DFT results

| Crystal | Space group | Case | Theory | Result |
|---|---|---|---|---|
| AlGaMgTe<sub>2</sub>Se<sub>2</sub> | C2, No. 5 | - | r²SCAN+rVV10 and r²SCAN | frequency of the most intense Raman mode 106 cm⁻¹; percentage share of the strongest Raman line in the spectrum's area 36; differential Raman cross section per unit volume of the strongest line 2200 ×10⁻⁹ per cm per sr; total Raman scattering efficiency S 6000 ×10⁻⁹ per cm per sr; Tr(ε<sub>∞</sub>)/3 6.30 |
| pyrochlore Sc<sub>2</sub>Mn<sub>2</sub>O<sub>7</sub> | - | - | r²SCAN+U | per-axis rms displacement of Mn atoms from equilibrium at 298 K 0.050 Å; per-axis rms displacement of Sc atoms from equilibrium at 298 K 0.098 Å; per-axis rms displacement of O atoms from equilibrium at 298 K 0.070 Å |
| V2SiO4 | Pnma | - | r²SCAN+U | phonon contribution to the Helmholtz free energy (T = 50 K) 82 meV/atom; phonon contribution to the Helmholtz free energy (T = 100 K) 82 meV/atom; phonon contribution to the Helmholtz free energy (T = 200 K) 76 meV/atom; phonon contribution to the Helmholtz free energy (T = 298 K) 64 meV/atom; phonon contribution to the Helmholtz free energy (T = 600 K) -7 meV/atom; phonon contribution to the Helmholtz free energy (T = 1000 K) -153 meV/atom |
| Cu2HgSiTe2Se2 | C2 | electrons | HSE06 + spin-orbit coupling | Seebeck coefficient (1e+18 cm⁻³ doping, 900 K) -452 μV/K; Seebeck coefficient (1e+19 cm⁻³ doping, 900 K) -287 μV/K; Seebeck coefficient (1e+20 cm⁻³ doping, 900 K) -147 μV/K |
| ZnMnSnO4 | P4122 | - | r²SCAN+U | √⟨u_c²⟩ of O at 298 K 0.079 Å; O RMS displacement ⊥ c at 298 K 0.080 Å |
| RuOF | P4<sub>2</sub>/m, No. 84 | - | r²SCAN and HSE06 | high-frequency relative permittivity 6.37; ionic dielectric constant ε<sub>ion</sub> 3.24; RI 2.52; optical birefringence 0.583; below-gap reflectance 0.187; electronic polarisability 5.30 Å³ per formula unit |
| In<sub>3</sub>CuSb<sub>2</sub>Te<sub>2</sub> | P-4m2, No. 115 | - | r²SCAN+rVV10 | √⟨u_c²⟩ of Cu at 298 K 0.143 Å; Cu RMS displacement ⊥ c at 298 K 0.135 Å; √⟨u_c²⟩ of In at 298 K 0.126 Å; In RMS displacement ⊥ c at 298 K 0.125 Å; √⟨u_c²⟩ of Sb at 298 K 0.117 Å; Sb RMS displacement ⊥ c at 298 K 0.119 Å |
| CsCl-type InLa | - | - | r2SCAN | slope of ω(P) for the highest-energy phonon 4.1 cm-1/GPa; Grüneisen parameter of the highest-frequency mode 2.10; minimum mode Grüneisen parameter for frequencies at or above 50 cm-1 2.1; bulk modulus B 51 GPa |